Simulation summary

Q: What does r²SCAN+rVV10 give for K4S6SiSn [P1]?
A: The hole mass (at 5° from [11−1]) is 4.1 m_e, the hole mass (at 17° from [1−11]) is 10 m_e and the hole mass (at 7° from [1−1−1]) is 14 m_e.

Task: estimate the DFT (r2SCAN) result for Ca2Cu2Mg [C2/c].
Answer: elastic constant (C44) 18.3 GPa, elastic constant (C55) 24.4 GPa, elastic constant (C66) 18.4 GPa, elastic constant (C15) -8.2 GPa, elastic constant (C25) -1.3 GPa and elastic constant (C35) 3.9 GPa

Q: What does DFT (r2SCAN) give for Sr2MgPt [Cmcm]?
A: The resistivity times mean free path along worst axis is 26.4 ×10⁻¹⁶ Ω m².

Task: estimate the r²SCAN+U result for CaCsF6Pu [Imma].
Answer: other spins edge below the valence band top 4.31 eV and other spins edge above the conduction band bottom 0.39 eV

Task: estimate the DFT (r2SCAN) result for Rh3Pd [P4/mmm].
Answer: volume 14.0 Å³/atom

Task: estimate the r²SCAN+rVV10 result for BiGaIn3 [P2_1/m].
Answer: band centre from the Fermi level (filled shells, Ga 4p) -3.93 eV, electrons per atom (filled shells, Bi 6s) 1.8, band centre from the Fermi level (filled shells, Bi 6s) -10.63 eV, electrons per atom (filled shells, Bi 6p) 3.1 and band centre from the Fermi level (filled shells, Bi 6p) -2.79 eV

Task: estimate the r²SCAN+rVV10 result for CsCuSe2TeZr [Cmcm].
Answer: field gradient Vzz (Cs) -7.47 ×10²¹ V/m², field gradient's asymmetry (Cs) 0.63, quadrupole coupling size (Cs) 0.620 MHz, highest NQR line (Cs) 0.127 MHz, field gradient Vzz (Cu) -0.64 ×10²¹ V/m² and field gradient's asymmetry (Cu) 0.05

Q: What does DFT (r2SCAN) give for AuSn4Zn2 [R-3m]?
A: The reflectance (450 nm) is 73 %, the reflectance (550 nm) is 76 %, the reflectance (633 nm) is 79 % and the reflectance (650 nm) is 79 %.